DFT results

m-HfO₂ (111) slab in vacuum (P21/c, 5 cation layers), with 1 × (O replaced by 2 F) on each face per 49 Å² cell by r²SCAN+rVV10 (remark: not checked against measurements) → (d_1,2 − d_bulk)/d_bulk for cation planes numbered from the surface (mean over both sides of the slab) 0.1 %, (d_2,3 − d_bulk)/d_bulk for cation planes numbered from the surface (mean over both sides of the slab) 0.1 %
unsupported (110) nanosheet comprising 8 cationic layers of orthorhombic Pca21-ZrO₂, polar axis c, with 1 × (O added as a peroxide) on each face per 37 Å² cell by r²SCAN+rVV10 (remark: not checked against measurements) → (d_1,2 − d_bulk)/d_bulk for cation planes numbered from the surface (mean over both sides of the slab) -15.1 %, (d_2,3 − d_bulk)/d_bulk for cation planes numbered from the surface (mean over both sides of the slab) 4.3 %, (d_3,4 − d_bulk)/d_bulk for cation planes numbered from the surface (mean over both sides of the slab) -0.9 %, (d_4,5 − d_bulk)/d_bulk for cation planes numbered from the surface (mean over both sides of the slab) 0.3 %